First-principles data

At the r²SCAN+D3(BJ)-ATM level, Hg3S2Se(0 1 0) (Cc, No. 9) (12.7 Å film) shows an electron affinity of 5.0 eV.

At the WC level, Rb2PBr5(1 0 0) (I4mm, No. 107) (7.7 Å film) shows an electron affinity of 3.0 eV.

According to DFT (r2SCAN), W2MoSiC4(11-20) (P3m1, No. 156) (4.7 Å film) has an electron affinity of 4.5 eV.

At the r²SCAN+D4 level, BaCu2S2(0 0 1) (Pnma, No. 62) (15.3 Å film) shows an electron affinity of 2.0 eV.

According to r²SCAN+D3(BJ), an isolated sheet of ScSiTe3 (P-31m, No. 162) (2 layers) has an electron affinity of 4.7 eV.

According to hybrid DFT (HSE06), HgGeSe(11-20) (P3m1, No. 156) (7.9 Å film) (remark: doubtful: this k-mesh is coarse for a metal) has an electron affinity of 3.8 eV.

At the hybrid DFT (HSE06) level, an isolated sheet of HfSSe shows an electron affinity of 4.8 eV.

At the DFT (r2SCAN) level, NaO4I(0 0 1) (C2/c, No. 15) (5.9 Å film) shows an electron affinity of 5.5 eV.

At the DFT (r2SCAN) level, an isolated sheet of ThNI shows an electron affinity of 3.0 eV.

According to DFT (r2SCAN), Mg2Cd3S3Se2(11-20) (R3m, No. 160) (4.1 Å film) has an electron affinity of 3.5 eV.

According to DFT (PBEsol), ordered In0.5Al0.5Se(0 0 1) (C2/c, No. 15) (7.4 Å film) has an electron affinity of 3.8 eV.

At the hybrid DFT (HSE06) level, the (001) surface of MgHgO2 (C2/c) (10.7 Å film) shows an electron affinity of 2.9 eV.

According to optB86b-vdW, the (010) surface of SrCuBiS3 (P21/m) (7.9 Å film) has an electron affinity of 3.3 eV.

According to rVV10, an isolated sheet of CdBr2 (R-3m, No. 166) (2 layers) has an electron affinity of 4.6 eV.

According to DFT (r2SCAN), Pb on the Al site in a sheet of AlCl3 (1 in 8) has an electron affinity of 6.7 eV.

According to DFT (r2SCAN), ordered Mg0.4Cd0.6Te(1 0 0) (Imm2, No. 44) (9.2 Å film) has an electron affinity of 3.5 eV.